Ag₄Zn₄In [I4/mmm] was studied in r2SCAN, where its imaginary part of the interband dielectric function at 0.5 eV equals 34, its imaginary part of the interband dielectric function at 0.75 eV equals 32, its imaginary part of the interband dielectric function at 1 eV equals 33, its imaginary part of the interband dielectric function at 1.25 eV equals 32, its imaginary part of the interband dielectric function at 1.5 eV equals 21 and its imaginary part of the interband dielectric function at 2 eV equals 13. Within r2SCAN, NiAs-type PtSb [P63/mmc] is found to have an imaginary part of the interband dielectric function at 3 eV of 7.7 and an imaginary part of the interband dielectric function at 5 eV of 8.2.